Simulation summary

zirconium monotelluride (ZrTe) (P4/nmm, No. 129), +2.4% (001) biaxial strain, out-of-plane dimension fixed by r²SCAN+D3(BJ) (remark: doubtful) -> lowest optical phonon frequency at Γ (imaginary shown as negative) 29.81 cm-1
SrN6 (Fddd, No. 70) by PBEsol -> lowest optical phonon frequency at Γ (imaginary shown as negative) 57.58 cm-1
LaCuAl6 (P4/mmm) by PBEsol (remark: without LO-TO splitting) -> highest-frequency Γ mode without LO–TO splitting 433 cm-1
RhRuMo4W2 (Pmmm, No. 47) by r²SCAN -> mass density 12.96 g cm⁻³, average nearest-neighbour interatomic distance 2.538 Å, lattice parameter a 4.939 Å, lattice constant b 4.947 Å, lattice parameter c 5.009 Å, average distance from the Rh site to its 12 nearest neighbors 2.780 Å